According to HSE06, La on Si's site with added H near the interface of nitrided SiO2 on the polar faces of 4H-SiC (Si-face 4H-SiC(0001)/nitrided SiO₂ interface 1, 2.9 Å on the 4H-SiC side) (remark: one site in one model; not checked against measurements) has an energy gained by moving H from an interstitial site 4.9 Å into 4H-SiC to the bound site, EF at the valence-band edge of 4H-SiC of 0.35 eV, a binding energy of H (positive for bound) referenced to the H interstitial 4.9 Å deep in 4H-SiC, EF at midgap of 4H-SiC of 1.52 eV and a binding energy of H (positive for bound) referenced to the H interstitial 4.9 Å deep in 4H-SiC, EF at the conduction-band minimum of 4H-SiC of -0.48 eV.